First-principles data

Zr3PtS4Te4 [Pm, No. 6], Br substitutional on S (site 1 of 4), substitution level 1/8 by rVV10 => substitutional energy -0.1 eV